DFT results

r2SCAN meta-GGA gives Ga substituting for Zn (4-fold site) in Ba2MgZn3Si4 in P-4m2 (1 in 12) a lattice parameter along the a axis of 4.455 Å, a unit-cell edge length c of 10.78 Å, an average distance from the dopant site to its 4 nearest neighbors of 2.671 Å and a change in cell volume per atom of 0.131 %.
HSE06 hybrid DFT predicts that Cs2Ga2As2O in C2/m, no. 12 has a lattice parameter along the a axis of 12.31 Å, a unit-cell parameter b of 4.123 Å, a unit-cell edge length c of 8.597 Å, a mass density of 5.024 g/cm³, a nearest-neighbor distance averaged over all atoms of 2.453 Å and an angle between the a and c axes of the conventional cell of 120.1 °.
DFT (PBEsol) predicts that the Ge_Al defect (site 1 of 2) in InYAl2N4 in P3m1, no. 156 (under +3% of biaxial strain in the (0001) plane (on the ordered crystal's own axes), 1 in 8) has a lattice parameter along the a axis of 3.472 Å, a unit-cell edge length c of 10.65 Å, an average distance from the dopant site to its 4 nearest neighbors of 2.005 Å and a change in cell volume per atom of 0.488 %.
r2SCAN meta-GGA gives Y4Pd3Ge in Pmm2, no. 25 a lattice parameter along the a axis of 3.900 Å, a unit-cell parameter b of 4.340 Å and a unit-cell edge length c of 10.71 Å.
r2SCAN meta-GGA predicts that the Sb_Mg defect in Li2CaMgCl6 in R3, no. 146 (1 in 4) has a lattice parameter along the a axis of 6.574 Å, a unit-cell edge length c of 17.74 Å, an average distance from the dopant site to its 6 nearest neighbors of 2.933 Å and a change in cell volume per atom of 2.285 %.
DFT (PBEsol) predicts that the N_O defect in Ag2NiO2 in R-3m, no. 166 (25% N) has a lattice parameter along the a axis of 2.845 Å, a unit-cell edge length c of 24.78 Å, an average distance from the dopant site to its 3 nearest neighbors of 1.891 Å and a change in cell volume per atom of -1.170 %.
r2SCAN meta-GGA gives Pb substituting for Sn in AuSnAs in P3m1 (1 in 9) a lattice parameter along the a axis of 3.959 Å, a unit-cell edge length c of 4.846 Å, an average distance from the dopant site to its 6 nearest neighbors of 2.912 Å and a change in cell volume per atom of 0.965 %.
HSE06 hybrid DFT gives LiNbO2 in R3m, no. 160 a lattice parameter along the a axis of 2.884 Å, a unit-cell edge length c of 15.87 Å, a mass density of 5.744 g/cm³, a nearest-neighbor distance averaged over all atoms of 2.099 Å and a smallest interatomic separation of 2.078 Å.
DFT (PBEsol) gives TiIrCo4 in F-43m a lattice parameter along the a axis of 6.558 Å.
HSE06 hybrid DFT gives BeZn3S4 in Fmm2, no. 42 (remark: doubtful: a label or description may not fit the structure that was computed) a lattice parameter along the a axis of 7.468 Å and a unit-cell parameter b of 7.468 Å.
r2SCAN meta-GGA gives the Rb_Ba defect in BaAgAsTe3 in P21/m, no. 11 (1 in 4) a lattice parameter along the a axis of 9.106 Å, a unit-cell parameter b of 4.405 Å, a unit-cell edge length c of 10.11 Å, an average distance from the dopant site to its 10 nearest neighbors of 3.736 Å and a change in cell volume per atom of 2.535 %.
r2SCAN meta-GGA gives Sb substituting for Si in SrRh6Ge3Si in P-6m2 (1 in 6) a lattice parameter along the a axis of 7.185 Å, a unit-cell edge length c of 3.840 Å, an average distance from the dopant site to its 9 nearest neighbors of 2.595 Å and a change in cell volume per atom of 1.131 %.
DFT (PBEsol) predicts that the Sb_Pb defect (site 1 of 2) in Pb3CdSn2S6 in P-1, no. 2 (1 in 9) has a lattice parameter along the a axis of 4.113 Å, a unit-cell parameter b of 8.208 Å, a unit-cell edge length c of 9.142 Å, an average distance from the dopant site to its 6 nearest neighbors of 2.800 Å and a change in cell volume per atom of 0.037 %.
r2SCAN meta-GGA predicts that Cd substituting for Sn in LiNbO3-type ZnSnO3 in R3c (1 in 8) has a lattice parameter along the a axis of 5.280 Å, a unit-cell edge length c of 14.09 Å, an average distance from the dopant site to its 6 nearest neighbors of 2.201 Å and a change in cell volume per atom of 0.874 %.
r2SCAN meta-GGA gives the Co_Al defect in chalcopyrite AgAlSe2 in I-42d, no. 122 (1 in 8) a lattice parameter along the a axis of 5.986 Å, an average distance from the dopant site to its 4 nearest neighbors of 2.362 Å and a change in cell volume per atom of -0.538 %.
DFT (PBEsol) gives Sr2Cr3As2O2 in C2 a lattice parameter along the a axis of 5.598 Å, a unit-cell parameter b of 5.598 Å and a unit-cell edge length c of 9.611 Å.